First-principles data

A surface W atom (bonded to H and 10 W, and to C and Ga of the adsorbate; 0.1 Å above the adsorbate-free surface's top heavy atom; one of 3 alike) beside intact adsorbed GaEt3 on bare W(110) slab (0.88 nm⁻² coverage) was studied in RPBE ΔSCF on r²SCAN+rVV10 geometries (remark: its lab check passed, but had no case like this; at best metastable, as a reacted form is lower), where its W 4f7/2 binding energy (referenced to the Fermi level, calibrated to one measured line) equals 31.31 eV and its W 4f7/2 CLS relative to the substrate component equals -0.08 eV.